DFT results

Calculations on hexagonal Li3Sb (space group P6_3/mmc) ((0001)-plane biaxial strain: +3.6%) with DFT-PBEsol yield a static dielectric constant of 13.7. With DFT-PBEsol, we obtain for K3BrI2 (space group Imm2) a static dielectric constant of 3.6. With DFT-PBEsol, we obtain for CaPbHgO2Cl2 (space group Cm) a static dielectric constant of 15.5. With DFT-PBEsol, we obtain for CsUO3Br (space group P2_1/m) (under uniaxial strain of +3% in the [010] direction, other dimensions fixed) a static dielectric constant of 11.5. Measurements on SiO2 (amorphous, vitreous silica) find a static permittivity of 4. Calculations on SiO2 (space group I4_1/amd) with DFT-PBEsol yield a static dielectric constant of 8.9. Calculations on Sc2GeO5 (space group C2/c) (+2% [010] uniaxial strain) with DFT (r2SCAN) yield a static dielectric constant of 11.3. With DFT-PBEsol, we obtain for Ga2Al4AsP5 (space group P3m1) a static dielectric constant of 11.5. Calculations on LiN3 (space group R-3m) ([0001]–[1-100] shear strain: +1.12%) with DFT-PBEsol yield a static dielectric constant of 8.9. Calculations on NaScPb2O6 (space group R3) with DFT-PBEsol (remark: doubtful) yield a static dielectric constant of 16.0. Calculations on Cs2NiTeO6 (space group P-3m1) with DFT-PBEsol yield a static dielectric constant of 9.9. With DFT (r2SCAN), we obtain for RbUO3Cl (space group P2_1/m) (+1% [100] uniaxial strain) a static dielectric constant of 10.0. With DFT-PBEsol, we obtain for CdSnCl6 (space group P312) a static dielectric constant of 11.9. When unstrained MgF2 (P42/mnm) is measured, the static permittivity is 5 (bulk value). Calculations on rutile MgF2 ((110)-plane biaxial strain: +3%) with DFT-PBEsol yield a static dielectric constant of 6.1. Calculations on KZnCoH6 (space group P312) with DFT-PBEsol yield a static dielectric constant of 10.9. With DFT-PBEsol, we obtain for Cs2PbCl4 (space group C2/m) a static dielectric constant of 11.8. Calculations on ordered Sn0.25Si0.75O2 (space group C2) ((001)-plane biaxial strain: +4.5%) with DFT-PBEsol (remark: doubtful: the cells may differ in a second way, such as a distortion that only some of them made, so their differences needn't come from the stated change) yield a static dielectric constant of 4.5. With DFT-PBEsol, we obtain for Sr5Bi2OTe (space group P4/mmm) (remark: doubtful) a static dielectric constant of 27.1. Measurements on unstrained MgSiO3 (enstatite, Pbca) find a static permittivity of 8.23 (natural mineral). Calculations on orthoenstatite MgSiO3 ([010]–[001] shear strain: +3%) with DFT-PBEsol yield a static dielectric constant of 7.4. With DFT-PBEsol, we obtain for InGa3Al2N6 (space group C222) ((001)-plane biaxial strain: -1%) a static dielectric constant of 10.2. Calculations on CsH (space group Pm-3m) ((111)-plane biaxial strain: +3%) with DFT-PBEsol yield a static dielectric constant of 16.7. With DFT-PBEsol, we obtain for Ba2PBr (space group R-3m) (remark: doubtful) a static dielectric constant of 15.1. With DFT-PBEsol, we obtain for monoclinic Ba2BiTaO6 a static dielectric constant of 70.0. Calculations on Li3CuI4 (space group Amm2) with DFT-PBEsol yield a static dielectric constant of 5.5. With DFT-PBEsol, we obtain for SbPS2Se2 (space group P1) (remark: doubtful) a static dielectric constant of 22.4. Calculations on GaInO3 (space group R3m) with DFT-PBEsol (remark: doubtful) yield a static dielectric constant of 22.8. Calculations on TlTaF6 (space group R-3) with DFT-PBEsol yield a static dielectric constant of 6.3. Calculations on UBi2O6 (space group P-3m1) with DFT-PBEsol yield a static dielectric constant of 41.5. Calculations on CsBH2F2 (space group P1) with DFT-PBEsol yield a static dielectric constant of 5.5. With DFT (r2SCAN), we obtain for scheelite-type RbReO4 (+3% equibiaxial strain in (100), other strain components zero) a static dielectric constant of 5.3. With DFT-PBEsol, we obtain for MgZn3Se3Te (space group Amm2) (remark: doubtful) a static dielectric constant of 9.9. Calculations on LiScPb2O6 (space group R3) with DFT-PBEsol (remark: doubtful) yield a static dielectric constant of 18.4. With DFT-PBEsol, we obtain for Na2ScSbSe4 (space group P2/m) (remark: doubtful) a static dielectric constant of 25.8.